Calculated properties

DFT-r2SCAN predicts that cubic Fe₃IrN [Pm-3m, No. 221] (remark: doubtful: two programs disagree under PBEsol) has a density of 10.99 g/cm³. DFT-PBEsol predicts that P2SSe2 [Immm] has a density of 4.474 g/cm³, a mean distance to the nearest neighbour of 2.461 Å, a lattice constant a of 3.470 Å, a lattice constant b of 5.179 Å, a lattice constant c of 10.41 Å and a mean distance from the P site to its 6 nearest neighbours of 2.506 Å. DFT-r2SCAN predicts that triclinic RbAlBr₅Cl [P1, No. 1] has a density of 2.975 g/cm³, a mean distance to the nearest neighbour of 2.445 Å, a lattice constant a of 6.192 Å, a lattice constant b of 6.856 Å, a lattice constant c of 7.421 Å and a mean distance from Br to its nearest neighbour of 2.356 Å. DFT-r2SCAN gives orthorhombic CaMgY₄O₈ [Amm2, No. 38] a density of 4.761 g/cm³, a mean distance to the nearest neighbour of 2.222 Å, a lattice constant a of 10.81 Å, a lattice constant b of 3.255 Å, a lattice constant c of 10.87 Å and a mean distance from Ca to its 2 nearest neighbours of 2.285 Å.